DFT results

## bare θ-TaN(0001), ending in Ta, Mo atom (in F4Mo; bonded to 4 F, and to Ta of the surface) of reacted MoF6 (split into F4Mo (on Ta) and 2 × F (on Ta)), surface coverage 1.12 nm⁻²
r²SCAN+rVV10 results
remark: the surface is metastable, as it has a lower form; other products may be lower
min. Mo-F bond distance: 1.85 angstrom
longest Mo-F bond distance: 2.05 angstrom
d(Mo–Ta_surf): 2.63 angstrom
z coordinate relative to the highest non-hydrogen atom of the slab without adsorbate: 2.4 angstrom